Computed values

Formula & Space group & Case & Method & Remark & Result \\
\hline
Ba$_3$TiFe$_2$O$_9$ & #164 & neutral iron vacancy, supercell size: 30 atoms & PBEsol+DMFT & - & largest long-lived d-shell local moment in the paramagnetic state 2.943 Bohr magnetons; largest instantaneous d-shell magnetic moment 3.202 Bohr magnetons \\
ScNbGe & - & (001) slab, thickness t ≈ 7 Å (ordered-cell indices), As substitution at the outermost Sc sites & BEEF-vdW & - & density of states N(E) averaged over approximately E$_F$ ± 0.2 eV 0.338 states/eV per atom \\
Y$_2$Co$_3$Ge & #194 & - & PET-OMat-S (machine-learned potential) & - & average volume per atom 15.9 A^3/atom \\
NbVMo6 & P4/mmm & W substituting for Mo (site 2 of 3), 1 in 24 & HSE06 & - & substitution energy -0.07 eV \\
V$_2$MnMo & #123 & - & LDA & doubtful: it includes the strain energy of another functional's geometry & ΔH$_{mix}$ relative to VMo (Pm-3m) and VMn (Pm-3m) 56.89 meV per atom \\
Y$_8$CoAu$_2$ & #12 & - & r2SCAN & - & heat of formation -0.38 eV atom⁻¹ \\
Ru5Ir6Co & Immm & (001) surface, 11.3 Å film & PBEsol & - & net magnetic moment μ 0.07 μ_B/atom \\
Mn3Ga2Al2 & C2/m & - & PBEsol & - & bulk modulus K 133 GPa \\
Y6GeTe3Se2 & C2/m & - & r2SCAN & - & minimum distance between any two atoms 2.816 Å \\
Pd$_3$AuSn & #15 & (001) facet, 9.2-Å-thick slab & HSE06 & doubtful: it includes the strain energy of another functional's geometry & surface energy γ 1.07 J/m² \\
ScIrCoSn & #216 & (110) facet, 6.7-Å-thick slab & r2SCAN & - & net magnetic moment μ 0.28 μ_B/atom \\
Ru$_5$Co & #155 & - & PBEsol & - & average volume per atom 12.8 A^3/atom \\
MoNi$_7$ & #225 & lead-for-molybdenum substitution, substitution level 1/4 & rVV10 & - & density of states N(E) averaged over approximately E$_F$ ± 0.4 eV 1.436 states/eV per atom; spin polarization near the Fermi level -21.32 %; total magnetic moment per cell 6.665 Bohr magnetons; max. atomic spin moment m$_s$ 0.734 Bohr magnetons \\
Ti$_6$CuGa$_2$ & #189 & (10-10) facet, 18.8-Å-thick slab & HSE06 & doubtful: it includes the strain energy of another functional's geometry & surface energy γ 2.23 J/m² \\
TaV$_4$Mo$_5$ & #123 & - & PET-MAD-S 1.6 (machine-learned potential) & - & modulus of rigidity (Hill average) 64.76 GPa; polycrystalline Young's modulus (Hill) 172.8 GPa; elastic stiffness coefficient c$_{11}$ 296.6 GPa; elastic stiffness coefficient c$_{12}$ 110.8 GPa; elastic stiffness coefficient c$_{13}$ 113.1 GPa; elastic stiffness coefficient c$_{33}$ 295.6 GPa \\
Ti$_4$Ir$_3$ & #2 & neutral iridium vacancy (site 3 of 3), 28-atom supercell, Ti-rich conditions & OFR2 & doubtful: it includes the strain energy of another functional's geometry & E$_{form}$ 0.35 eV \\
LaRu$_2$GeN & #63 & neutral lanthanum vacancy, supercell size: 30 atoms & HSE06 & - & density of states N(E) averaged over approximately E$_F$ ± 0.4 eV 0.421 states/eV per atom \\
TiW$_2$Al$_9$ & #69 & - & r2SCAN & - & average volume per atom 15.0 A^3/atom \\
CsSrBiBr$_6$ & #149 & (11-20) facet, 15.3-Å-thick slab & optB88-vdW & - & calculated energy gap 2.79 eV \\
NiPdAuZn$_3$ & #139 & - & SG4 & doubtful: the cell and its end members may not have kept one structure & ΔH$_{mix}$ relative to NiAu$_2$Zn$_3$ (P4/mmm) and NiPd$_2$Zn$_3$ (P4/mmm) -7.012 meV per atom \\
AsSBr & #11 & silicon-for-arsenic substitution, substitution level 1/8 & HSE06+D3(BJ) & doubtful: it includes the strain energy of another functional's geometry & substitution energy -0.17 eV \\
Ti3Se & I-4 & - & PBEsol+DMFT & - & largest long-lived d-shell local moment in the paramagnetic state 0.179 Bohr magnetons; largest instantaneous d-shell magnetic moment 1.673 Bohr magnetons; quasi-particle mass in units of the bare band mass 1.204 \\
Sc$_4$RuCu$_2$Ga & #166 & (10-10) facet, 3.9-Å-thick slab & r2SCAN & - & calculated energy gap 0.00 eV \\
Ca3Cu2O4Br2 & I4/mmm & sheet, 2 layers & r²SCAN+D3(BJ)-ATM & - & density of states N(E) averaged over approximately E$_F$ ± 0.2 eV 0.141 states/eV per atom \\